First-principles data

Task: estimate the rev-vdW-DF2 result for a boron substitutional in 3R graphite (carbon) (3.12% B).
Answer: length of lattice vector a 2.478 Å, lattice parameter c 9.882 Å, mean distance between the dopant and its 3 nearest neighbours 1.492 Å and volumetric strain based on volume per atom 0.677 %

Q: What does DFT-PBE give for a tantalum-for-hafnium substitution (site 2 of 3) in Hf5TiN6 (hafnium titanium nitride) [P-3m1, No. 164] (1 in 20)?
A: The density of states N(E) averaged over approximately EF ± 0.4 eV is 0.331 states/eV per atom.

Task: estimate the DFT-PBEsol result for the (10-10) face of titanium aluminide (TiAl) [P-3m1, No. 164] (10.2 Å film).
Answer: work function 4.1 eV

Q: What does DFT-PBE give for a (10-10) film of CdTe (about 12 Å thick, with S for the outermost Te)?
A: The mean NN distance is 2.684 Å, the height difference Δz between the highest and lowest atoms is 8.800 Å and the substituent–host nearest-neighbor distance in the film is 2.458 Å.

Task: estimate the MACE-MPA-0 (machine-learned potential) result for BiSb3PO4Cl [Cm, No. 8].
Answer: mean atomic volume 19 Å^3/atom

Task: estimate the DFT-PBE result for the (001) surface of rock-salt VC [Fm-3m] (8.3 Å film).
Answer: density of states N(E) averaged over approximately EF ± 0.2 eV 0.606 states/eV per atom

Q: What does DFT-PBEsol give for Ti3ZrS2O6 [C2/m, No. 12]?
A: The E_f is -2.6 eV/atom.

Task: estimate the DFT (r2SCAN) result for a neutral gallium-on-indium antisite (site 3 of 3) in In5GaP6 (indium gallium phosphide) [P-4m2, No. 115] (24-atom cell, from the pure elements) (remark: doubtful: it includes the strain energy of another functional's geometry).
Answer: ΔEf -0.2 eV

Q: What does DFT-PBEsol give for a neutral Ti vacancy in SrPbTi2O6 [Pmm2] (30-atom cell, from the pure elements) (remark: doubtful: it includes the strain energy of another functional's geometry)?
A: The ΔEf is 14.0 eV.

Q: What does DFT (LDA) give for an isolated sheet of In6TeS5?
A: The calculated bandgap is 1.7 eV.

Task: estimate the DFT-PBEsol result for an arsenic-for-oxygen substitution (site 1 of 4) in Sr3CuFe2O6 (strontium copper iron oxide) [Pmmm, No. 47] (16.7% As).
Answer: length of lattice vector a 3.404 Å, unit-cell parameter b 3.898 Å, lattice parameter c 13.75 Å, mean distance between the dopant and its 2 nearest neighbours 2.255 Å and volumetric strain based on volume per atom 15.40 %

Q: What does DFT-PBEsol give for GaAl3P3As [Cm, No. 8]?
A: The ε∞ (isotropic average) is 9.207 and the zero-frequency electronic refractive index (directional average) is 3.034.

Q: What does revPBE+D3(BJ) give for a neutral vacant zinc site (site 2 of 2) in MgZnO2 (magnesium zinc oxide) [P3m1, No. 156] (32-atom cell)?
A: The total spin moment per cell is 1.989 μB and the largest single-site spin moment (m_max) is 0.376 μB.

Q: What does DFT-PBEsol give for the (0 0 1) face of MgSn2O5 (magnesium tin oxide) [Cmcm, No. 63] (10.2 Å film)?
A: The ionisation energy is 6.6 eV.

Task: estimate the PBE+D3(BJ) result for an isolated sheet of Sn4SeS7 [P3m1, No. 156] (2 layers).
Answer: cleavage energy Ecl 0.3 J/m2

Q: What does DFT-PBEsol give for a (11-20)-oriented intermetallic PdFe surface [R-3m, No. 166] (9.5 Å film)?
A: The net magnetization is 1.6 Bohr magnetons per atom.